First-principles data

[r2SCAN+rVV10] triclinic Ti2Sn2WMoO14 (001) surface (space group P-1, #2): ionization potential (semilocal DFT) = 8.83 eV, semi-local DFT electron affinity (EA) = 6.82 eV
[r2SCAN+rVV10] rhombohedral Li4Ho3ScTe8 (01-12) surface (space group R-3m, #166) (remark: 4f levels left out): ionization potential (semilocal DFT) = 4.90 eV, semi-local DFT electron affinity (EA) = 3.89 eV
[r2SCAN+rVV10] monoclinic BSe (20-1) surface (space group C2/m, #12): ionization potential (semilocal DFT) = 5.09 eV, semi-local DFT electron affinity (EA) = 2.84 eV
[r2SCAN+rVV10] tetragonal K2ScCuP2 (001) surface (space group P-4m2, #115): ionization potential (semilocal DFT) = 1.58 eV, semi-local DFT electron affinity (EA) = 0.08 eV
[r2SCAN+rVV10] orthorhombic CsYZnTe3 (100) surface (space group Cmcm, #63), atoms: as cut: ionization potential (semilocal DFT) = 4.40 eV, semi-local DFT electron affinity (EA) = 2.79 eV
[r2SCAN] tetragonal Cs2Li4Se2S (001) surface (space group I4/mmm, #139): ionization potential (semilocal DFT) = 1.85 eV, semi-local DFT electron affinity (EA) = -1.19 eV
[r2SCAN] rhombohedral YPaO4 (01-12) surface (space group R-3m, #166): ionization potential (semilocal DFT) = 6.80 eV, semi-local DFT electron affinity (EA) = 3.19 eV
[r2SCAN+rVV10] rhombohedral RbLuO2 (10-14) surface (space group R-3m, #166) (remark: about 2.5 eV less on a face of like energy): ionization potential (semilocal DFT) = 3.75 eV, semi-local DFT electron affinity (EA) = 0.00 eV
[r2SCAN] rock-salt BaO (space group Fm-3m), (100) surface: ionization potential (semilocal DFT) = 3.12 eV, semi-local DFT electron affinity (EA) = 0.74 eV; vs expt.: BaO (Fm-3m): ionisation energy = 5 eV (photoemission threshold), electron affinity = 1 eV (single crystal, approximate value, optical)
[r2SCAN+rVV10] tetragonal Ba2Sr2O(O2)3 (001) surface (space group P4/mmm, #123) (remark: the crystal distorts in a learned potential): ionization potential (semilocal DFT) = 4.62 eV, semi-local DFT electron affinity (EA) = 2.24 eV
[r2SCAN+rVV10] orthorhombic AlOF (101) surface (space group Pnma, #62): ionization potential (semilocal DFT) = 10.10 eV, semi-local DFT electron affinity (EA) = 3.76 eV
[r2SCAN+rVV10] Pt4Br5F11 (space group P1), (100) surface (remark: from the mean of two unlike faces): ionization potential (semilocal DFT) = 8.15 eV, semi-local DFT electron affinity (EA) = 6.81 eV
[r2SCAN+rVV10] monoclinic ZnSbO3F (010) surface (space group Cm, #8) (remark: a learned potential puts a cut that couldn't be used 0.33 J/m² lower): ionization potential (semilocal DFT) = 8.28 eV, semi-local DFT electron affinity (EA) = 6.41 eV
[r2SCAN+rVV10] rhombohedral LaBO3 (01-18) surface (space group R-3c, #167), atoms: as cut: ionization potential (semilocal DFT) = 5.58 eV, semi-local DFT electron affinity (EA) = 0.44 eV
[r2SCAN+rVV10] Th2NiPtSn2 (space group P-4m2), (001) surface (remark: about 0.3 eV more on a face of like energy): ionization potential (semilocal DFT) = 4.06 eV, semi-local DFT electron affinity (EA) = 3.60 eV
[r2SCAN+rVV10] monoclinic LiInSeS (001) surface (space group C2/m, #12): ionization potential (semilocal DFT) = 6.55 eV, semi-local DFT electron affinity (EA) = 4.50 eV
[r2SCAN+rVV10] LaAsO3 (space group P21/m), (110) surface: ionization potential (semilocal DFT) = 5.65 eV, semi-local DFT electron affinity (EA) = 2.51 eV
[r2SCAN+rVV10] monoclinic Ge3Mo2O12 (100) surface (space group C2/c, #15): ionization potential (semilocal DFT) = 8.94 eV, semi-local DFT electron affinity (EA) = 6.18 eV